Calculated properties

Q: What does r2SCAN+rVV10 give for the (210) surface plane of double perovskite Ba2ZnMoO6?
A: The surface energy is 1.24 J/m2.

Task: estimate the r²SCAN result for Zr10In3Bi3 (P-62m, #189).
Answer: formation energy -0.43 eV/atom

Q: What does r2SCAN+rVV10 give for In3PS3 (Cm, #8)?
A: The shear modulus is 17.5 GPa and the Young's modulus is 45.1 GPa.

Q: What does r²SCAN give for Hf5Ga2C3 (R-3m)?
A: The phonon-limited resistivity at 300 K along the best direction in r2SCAN is 15.29 μΩ cm.

Q: What does r²SCAN give for GdTa4O12 (Pm, #6)?
A: The bulk modulus is 115 GPa.

Q: What does r²SCAN give for BaZnSn (P63/mmc, #194)?
A: The shear modulus is 29 GPa and the Young's modulus is 70 GPa.

Q: What does r²SCAN give for RuCu2Zn5 (I4/mmm, #139)?
A: The formation energy is -0.10 eV/atom.

Task: estimate the r²SCAN result for Na2HfTe3 (C2/m, #12).
Answer: magnetic moment 0.00 μB/atom

Task: estimate the derived from AMSET without the carriers' screening of phonons (r2SCAN's bands fitted to HSE06's, with spin-orbit coupling), and from the phonons' Boltzmann equation (r2SCAN+rVV10) result for MgHg2Te3 (Cc, #9).
Answer: peak figure of merit with electrons at 900 K for the lattice scaled from 300 K 1.753

Q: What does OFR2 give for Ta2Mn (I4/mmm)?
A: The volume is 15.3 Å³/atom.

Task: estimate the HSE06 result for wurtzite-derived Zn3WN4.
Answer: lattice thermal conductivity along a at 300 K by the Boltzmann equation in HSE06 36.26 W/(m K), lattice thermal conductivity along b at 300 K by the Boltzmann equation in HSE06 32.81 W/(m K), lattice thermal conductivity along c at 300 K by the Boltzmann equation in HSE06 40.81 W/(m K), free path beyond which half of the heat is carried at 300 K by the Boltzmann equation in HSE06 223.2 nm, mean lattice thermal conductivity with one isotope of each element at 300 K by the Boltzmann equation in HSE06 40.55 W/(m K) and share of the heat-carrying phonons' scattering that is by four-phonon collisions at 300 K by the Boltzmann equation in HSE06 7.7 %

Q: What does r²SCAN give for ThNF (R-3m)?
A: The shear modulus is 67 GPa and the Young's modulus is 174 GPa.